In₂CuNi₂ (P3m1), (11-20) surface, 4.2 Å film; HSE06 hybrid DFT; WF: 4.27 eV
Ga₂Mg (I4/mmm), (110) surface, 8.6 Å film; r2SCAN meta-GGA (remark: doubtful); WF: 3.81 eV